crystal & symmetry & measured & method & enthalpy of formation [eV per atom] \\
\hline
rutile ZnF2 & P42/mnm & formation enthalpy = -764.4 kJ/mol (298 K, fluorine bomb calorimetry) & SCAN & -2.57 \\